| Formula | Symmetry | Case | Method | Remark | Result |
|---|---|---|---|---|---|
| niobium (Nb) | Im-3m, #229 | freestanding (110) thin film (t = 1.41 nm), [1-1-1] transport, 6 ML slab, 300 K | DFT (r2SCAN) | not checked against measurements | ballistic conductance per unit width 24.4 G₀/nm; G_ballistic/A 1.34 ×10¹⁵ S/m²; conductance per unit cross section relative to bulk in the ballistic limit 0.726; conductivity normalised by its bulk value at the same constant τ 0.591 |
| the aqueous cleavage of the Si-O bond of Si(OH)2-O in the ring Si(OH)2O(SiH2O)4 (a cluster model of SiO2) by F⁻ | - | 3 further explicit waters, etchant at 1 mol/L, associative path | LC-ωPBE-D3(BJ)/SMD//B3LYP-D4 | this method missed its lab check | Gibbs free energy barrier at 25 °C (largest rise from the reactants or any preceding minimum) 65.4 kJ/mol; common logarithm of the transition-state theory (TST) rate per bond per second in 1 molar etchant at 25 °C 1.3 |
| an O vacancy near the interface of amorphous Al2O3 on amorphous SiO2 | - | 2.6 Å into the amorphous Al2O3 from interface 1, total charge +1, reaction: H in the O vacancy → the vacancy + H on a nearby anion | DFT (r2SCAN) | one path at one site in one model; not checked against measurements | activation barrier in the forward direction 3.56 eV |
| reaction Al(hfac)(CH3)* → Al(hfac)* + CH3* on Rh(211) | - | hfac: hexafluoroacetylacetonate | optB88-vdW//rev-vdW-DF2 | this method puts whole depositions too far uphill | ΔE_rxn (species adsorbed separately) -0.44 eV |
| clean Mo(110) surface | - | reaction SiMe3Cl → C3H8ClSi* + H* (by C-H scission; SiMe3Cl = chlorotrimethylsilane), A = 1.12 nm² per cell | r2SCAN+rVV10 | - | d_TS(C–H) of the bond cleaved in the reaction 1.47 Å; lower bound on the imaginary frequency of the transition state 1090 1/cm |
| aniline adsorbed on Si(100)-(2×1), with one OH and one H on each dimer, and every OH on the same side of the row | - | coverage 0.85 per nm², intact | RPBE-D3//r2SCAN+rVV10 | not checked against measurements | adsorption energy, defined as E(adsorbate/surface) − E(surface) − E(free adsorbate) -0.74 eV |
| SnF2Br + F channel of gas-phase SnF3Br dissociation | - | - | PBE0-D3(BJ)//ωB97X-D3(BJ) | not checked against measurements | dissociation energy at 0 K 4.38 eV |
| anatase TiO2 | I41/amd | interstitial P | hybrid DFT (HSE06) | this charge state isn't settled | nearest-neighbour P–O distance, charge state +5 1.57 Å |
| fcc Cu(111) leads across roughly 10 Å of liquid-quenched W2C | - | mean of 3 small samples, listed from the bottom up, close-packed rows parallel, the two leads twinned | DFT (r2SCAN) | this method missed its lab check; a learned potential made the glass | rigid work of separation at the weakest rigid cut 3.11 J/m^2; work of separation after relaxation at the weakest rigid cleavage plane 2.92 J/m^2 |
| Hf(NMe2)4 adsorbed on Ge(100)-(2×1), with one OH and one H on each dimer, and every OH on the same side of the row | - | coverage 0.78 per nm², intact | r2SCAN+rVV10 | at best metastable, as a reacted form is lower in r2SCAN+rVV10 | adsorbate net charge from Bader analysis 0.04 e; change in vacuum level on adsorption 0.18 eV |
| the fifth intermediate in the aqueous cleavage of the Si-N bond of Si(NH2)(OH)2-NH2 (a cluster model of silicon nitride) by OH⁻ | - | 3 further explicit waters, etchant at 1 mol/L, associative path; at this point: adduct | B3LYP-D4/C-PCM | - | r(Si–N_leaving) 2.115 Å |
| Ti adatom on freestanding monolayer 1T-PtS2 | - | - | hybrid DFT (HSE06) | depends on the cell's size; the same atoms are lower as another defect; such values missed their lab check | (0/-) thermodynamic transition level above the valence band edge 2.55 eV; (0/-) thermodynamic transition level below the conduction band edge 0.13 eV; ε(0/-1) − E_vac -4.46 eV |